a-HfO2–Ta interface | r2SCAN with HSE06 band edges (remark: a learned potential made the glass; doubtful) | hole barrier 4.13 eV